{"compound": "TiNiSi2", "space_group": "Pmmm", "system": "+1.5% biaxial strain in the (010) plane, {110} in the parent tetragonal cell", "method": "DFT-PBEsol", "cell parameter a [Å]": 3.547, "cell length b [Å]": 3.691, "unit-cell parameter c [Å]": 3.838}
{"compound": "B2NP", "space_group": "R3m", "system": "(11-20) surface, 8.7 Å film", "method": "DFT-PBE", "electron affinity [eV]": 4.41}